Compound & Case & Method & Remark & Result \\
\hline
OH⁻-induced splitting of SiF3-GeH3 (SiGe model cluster) at its Si–Ge bond under aqueous conditions & 3 additional explicit water molecules, 1 M etchant, associative mechanism & PBE0-D3(BJ)/SMD//B3LYP-D4 & this method missed its lab check; in ωB97M-V/SMD it lies below a neighboring minimum, so is no barrier from that side & ΔG‡ of TS2 (2 H transfers) measured from the separated reactants at 25 °C 11.2 kJ mol⁻¹; G_rel (TS5, H transfer, 25 °C, zero at separated reactants) -38.2 kJ mol⁻¹ \\
a-InGaZnO (In:Ga:Zn = 4:1:1) & O atom (bonded to 2 In and 2 Zn; 2.89 Å from the defect) at interstitial H (charge +1; as a hydroxyl; nearest metals Zn at 2.2 Å, Zn at 2.3 Å, In at 2.7 Å, In at 2.7 Å and In at 2.8 Å) & r2SCAN & such values missed their lab check; a learned potential made the glass; includes a lasting rearrangement of the glass & NQCC C_Q for ¹⁷O -2.77 MHz; quadrupole asymmetry parameter η 0.53 \\